Calculated properties

Compound  Space group  Method  Lattice constant a [Å]  Lattice constant b [Å]  Lattice constant c [Å]  Β of the conventional cell [°]
monoclinic Ni₂Cu₃Al₅  Cm, No. 8  GGA-PBEsol  11.80  3.994  6.653  123.0